First-principles data

With r²SCAN, we obtain for the neutral Va_Si defect in ThCr2Si2-type LaCo2Si2 (25 atoms per supercell) an electronic density of states near the Fermi level (within about 0.4 eV) of 0.669 states/eV per atom.